CuZr₂N₃ [R3m] by DFT (r2SCAN) => total magnetic moment per atom 0.00 Bohr magnetons per atom
TeSe2 [C2], (20-1) surface by r²SCAN+rVV10 => surface formation energy 0.28 J/m^2
ZnAuF₃ [P2₁/c] by DFT (r2SCAN) (remark: the magnetic order is undecided) => maximum atomic magnetic moment μ_max 0.42 μB, net magnetization 0.04 T, spin polarization ratio at the Fermi energy (absolute value) 90 %, E(lowest non-FM order) − E(FM) -2 meV per magnetic atom
Na₂Rh₂Cd₂B [I4/mmm] by DFT (r2SCAN) => cell volume per atom 19.6 Å3/atom
M'-type GdTaO₄ by DFT (r2SCAN) => bulk modulus B 159 GPa
LiVO2 [C2/m] by r²SCAN+U => theoretical density 4.17 g cm⁻³ [expt.: LiVO2 (R-3m): density 4.4 g/cm³]
CrGe₃ [P3̄m1] by DFT (r2SCAN) => cell volume per atom 20.6 Å3/atom
SrZn2O3 [Immm] by DFT (r2SCAN) => cell volume per atom 12.3 Å3/atom